- LuScFe3Co (space group P2_13, no. 198): r²SCAN density 8.26 g/cm³, energy above competing phases 4 meV/atom, cohesive energy 4.71 eV/atom, states at Fermi level 0.33 per eV per atom
- Mn2ScMoO6 (space group R3, no. 146): r2SCAN+U largest atomic moment 4.14 μB, magnetisation 0.10 T, lead of parallel spins over the best other order -13.5 meV per magnetic atom
- BaSnS3 (space group Pnma, no. 62): HSEsol formation energy -1.28 eV per atom
- Mo2Mn4GaAl (space group R-3m): r²SCAN largest atomic moment 3.41 μB, magnetisation 1.09 T, size of the spin polarisation at Fermi level 26 %, lead of parallel spins over the best other order 50 meV per magnetic atom
- ordered LiSr0.5Ca0.5N (space group P-4m2, no. 115): r²SCAN theoretical least direct gap 1.62 eV
- Co2(PO4)(OH) (space group Cc, no. 9): r²SCAN largest altermagnetic splitting 0.44 eV, mean altermagnetic splitting 0.075 eV, lead of the best altermagnetic order over the best other 12.3 meV per magnetic atom
- BaMn2SnSb (space group P4/nmm, no. 129): r²SCAN density 5.95 g/cm³, energy above competing phases 43 meV/atom, cohesive energy 3.41 eV/atom, states at Fermi level 0.20 per eV per atom
- CrOsO4 (space group P21/c): r2SCAN+U largest atomic moment 2.38 μB, magnetisation 0.00 T
- LaSnF7 (space group Pmmn, no. 59), metal: Al: r2SCAN+rVV10 reduction limit against Al 2.15 V, capacity for Al of the first step of reduction 93 mAh/g
- EuNi4Cu (space group P6_3/mmc, no. 194): r²SCAN volume 13.9 Å³ per atom
- Al(SO4)(OH) (space group C2/c, no. 15): GGA-PBE magnetic moment 0.00 μB per atom
- La2CoVO6 (space group P2_1/c, no. 14): r2SCAN+U density 6.62 g/cm³, energy above competing phases -2 meV/atom